Simulation summary

HISS predicts that a N_3≡P configuration, P substituting for the dangling-bond Si, near the interface of Si₃N₄ on the polar Al₀.₂₅Ga₀.₇₅N faces (amorphous Si₃N₄ on Al₀.₂₅Ga₀.₇₅N(0001̄) (N face), interface no. 2, 1.0 Å from the interface into the Si₃N₄) (remark: one site in one model; a metastable level in HSE06; the same calculation in HSE06 missed its lab check) has a trap energy ET − EV for the +1/0 transition, with respect to the Al₀.₂₅Ga₀.₇₅N valence band of 2.06 eV.

HISS gives an interstitial H atom near the interface of Al₂O₃ with Al₀.₂₅Ga₀.₇₅N(0001) (interface 1: amorphous Al₂O₃ on the (0001) Ga-terminated face of Al₀.₂₅Ga₀.₇₅N, site 4.8 Å into the Al₂O₃, bonded to 1 O at q = +1, to 1 Al at q = -1) (remark: one site in one model; the same calculation in HSE06 missed its lab check) a trap energy ET − EV for the +1/-1 transition, with respect to the Al₀.₂₅Ga₀.₇₅N valence band of 3.72 eV.

HISS gives the Ga_Si defect near the interface of SiO₂ with the polar faces of Al₀.₂₅Ga₀.₇₅N (5.8 Å into amorphous SiO₂ from interface 2 (N face, (0001̄), of Al₀.₂₅Ga₀.₇₅N), site bonded to 4 O) (remark: one site in one model; a metastable level in HSE06; includes a wider rearrangement of the stack; involves a charge at which the stack's own anions bond to each other; the same calculation in HSE06 missed its lab check) a trap energy ET − EV for the +1/0 transition, with respect to the Al₀.₂₅Ga₀.₇₅N valence band of 1.25 eV.